First-principles data

compound; symmetry; case; theory; result
half-Heusler CoHfSb; F-43m, cubic; Co monovacancy (V_Co), at the allowed chemical potentials that minimize its formation energy; r²SCAN with HSE06 band edges; formation energy ΔEf with the Fermi level at the center of the bandgap 0.76 eV
Ga2ZnSe4; P-42m, tetragonal; Se monovacancy (V_Se); HSE06; "(+2/0) thermodynamic transition level above the valence band edge 1.02 eV; (+2/0) thermodynamic transition level below the conduction band edge 1.16 eV; (0/-2) thermodynamic transition level above the valence band edge 2.07 eV; (0/-2) thermodynamic transition level below the conduction band edge 0.10 eV"
AlBa2; C2/m, monoclinic; -; r²SCAN+rVV10; E_f -0.14 eV per atom
Ti5O2; C2/c, monoclinic; -; r²SCAN; E_f -1.71 eV per atom